Crystal; Method; d(C_ads–Ru_surf), shortest [Å]; d(N_ads–Ru_surf), shortest [Å]; Longest C-N bond length in the adsorbate [Å]; C–C bond length in the adsorbate [Å]
CH3CNHCH2/Ru(10-15); rev-vdW-DF2; 2.02; 2.19; 1.47; 1.50